Calculated properties

[r2SCAN+rVV10] beta-iron selenide in P4/nmm: mean Bader charge (Fe) = 0.76 e, mean Bader charge (Se) = -0.76 e
[DFT (r2SCAN)] PdAu2Sb4 in C2/m: bulk modulus = 84 GPa
[DFT (r2SCAN)] Mg₁₀Si₃O₁₈H₄ in Pnnm: nearest neighbours (H–O) = 0.97 Å, nearest neighbours (Si–O) = 1.65 Å, nearest neighbours (Mg–O) = 1.97 Å
[DFT (r2SCAN)] YRb₂IO₆ in R3̄m: calculated band gap = 2.79 eV
[DFT (r2SCAN)] OsCsTeO₆ in Imma: magnetic moment = 0.00 μB/atom
[DFT (r2SCAN)] Ti4InC2S in P-6m2: bulk modulus = 156 GPa
[DFT (r2SCAN)] Mo₃WVTi in P2₁/m: states at Fermi level with spin-orbit coupling = 0.67 per eV per atom
[DFT (r2SCAN)] RhMg₃Sr in Pm3̄m: nearest neighbours (Mg–Rh) = 2.52 Å, nearest neighbours (Sr–Mg) = 3.57 Å
[DFT (r2SCAN)] HgMo6S8 in R-3: mean Bader charge (Hg) = 0.61 e, mean Bader charge (Mo) = 1.04 e, mean Bader charge (S) = -0.86 e
[DFT (r2SCAN)] TiCuAl2 in P4/mmm: interband ε2 (3 eV) = 11, interband ε2 (5 eV) = 14
[DFT (r2SCAN)] Ca₆Si₃O₁₃H₂ in P1̄: mean Bader charge (Ca) = 1.62 e, mean Bader charge (H) = 0.53 e, mean Bader charge (Si) = 3.31 e, mean Bader charge (O) = -1.59 e
[DFT (r2SCAN)] NbZr in Pmmn: volume = 20.6 Å³/atom
[DFT (r2SCAN)] Cr2VTe4 in Cm: states at Fermi level with spin-orbit coupling = 0.40 per eV per atom
[DFT (r2SCAN)] RuLaGeN in P4/nmm: plasma frequency = 2.61 eV, rms Fermi velocity = 3.72 ×10⁵ m/s, resistivity times mean free path = 27.9 ×10⁻¹⁶ Ω m², lowest plasma frequency = 1.80 eV, highest plasma frequency = 2.93 eV, resistivity times mean free path along best axis = 21.9 ×10⁻¹⁶ Ω m²
[r2SCAN+rVV10 shifted to the HSE06 gap] SnPbBr₄ in P2/m: refractive index at 589 nm (along a) = 2.33, refractive index at 589 nm (along b) = 2.42, refractive index at 589 nm (along c) = 2.42
[DFT (r2SCAN)] InAgMg₂ in P4/mmm: interband ε2 (0.5 eV) = 66, interband ε2 (0.75 eV) = 82, interband ε2 (1 eV) = 67, interband ε2 (1.25 eV) = 28, interband ε2 (1.5 eV) = 17, interband ε2 (2 eV) = 17